Simulation summary

r²SCAN run on trigonal IrRuSrO6 in P312, neutral H_{i}, 27 atoms per supercell (remark: doubtful) finished: M_tot per cell = 4 μ_B, largest atomic spin magnetic moment = 1.449 μ_B
GGA-PBEsol run on rhombohedral AlRuBa2O6 in R-3m, neutral V_{Al} (site 2 of 2), 40 atoms per supercell (remark: not the ground state; doubtful: the moment doesn't fit the electron count, so bands are partly filled on this k-mesh) finished: M_tot per cell = 7.125 μ_B, largest atomic spin magnetic moment = 1.478 μ_B